DFT results

| Compound | Space group | Functional | Result |
|---|---|---|---|
| TlCuF2 | P21/m | r2SCAN+rVV10 | hull distance 149 meV per atom; E_coh 3.60 eV per atom; density 7.18 g/cm^3; formation energy per atom including spin-orbit coupling -1.492 eV per atom |
| Sn2AgNiLa | P4/nmm | DFT (r2SCAN) | distance between the nearest nickel and tin atoms 2.50 Å; distance between the nearest silver and tin atoms 2.81 Å; distance between the nearest lanthanum and tin atoms 3.40 Å |
| ordered Sr0.5Ca0.5TiGeO5 | P21 | DFT (r2SCAN) | bulk modulus K 115 GPa |
| C3H6N8O3 | P21/c | hybrid DFT (HSE06) | calculated band gap Eg 3.73 eV |
| Te2SeO7 | Pmn21 | GW (G₀W₀@r2SCAN) | calculated Eg^dir 5.38 eV; quasiparticle residue at the top of the valence band 0.78; QP renormalization factor Z_CBM 0.81; calculated SOC-corrected band gap 5.18 eV; calculated Eg^dir (with SOC) 5.31 eV |
| Re2CdBa3O9 | P-3m1 | DFT (r2SCAN) | calculated band gap Eg 0.18 eV |
| Y4CSe3 | I4/mmm | DFT (r2SCAN) | distance between the nearest yttrium and carbon atoms 2.40 Å; distance between the nearest yttrium and selenium atoms 2.81 Å |
| InPd6Sr2Ge | C2/m | DFT (r2SCAN) | Im ε_inter at ħω = 0.5 eV 51; Im ε_inter at ħω = 0.75 eV 35; Im ε_inter at ħω = 1 eV 22; Im ε_inter at ħω = 1.25 eV 16; Im ε_inter at ħω = 1.5 eV 15; Im ε_inter at ħω = 2 eV 17 |